monoclinic barium bismuth oxyborate (C2/m, No. 12), neutral Bi vacancy, calculated in a cell of 42 atoms by DSH → calculated gap between filled and empty levels 3.263 eV, net spin moment of the cell 1 μB, largest spin moment on one atom 0.565 μB
orthorhombic Mn₅FeCo₆ (010) surface (Cmmm, No. 65), 6.0 Å thick film by PET-OMat-S (machine-learned potential) → surface energy 2.46 J/m2
trigonal TaFeTe₂ (P3m1, No. 156), two-dimensional crystal, 1-layer slab by optB86b-vdW (remark: doubtful) → work function 4.50 eV
SrPd2Ga (P63/mmc), neutral Sr vacancy, 32-atom cell by DFT-r2SCAN → mean outward shift of the defect site's first shell of neighbours -0.004 Å, largest shift of a host atom 0.098 Å